PBEsol predicts that the (100) VW8 surface (I4/mmm, tetragonal) (14.1 Å thick film) has a surface energy per unit area of 4.32 J m⁻².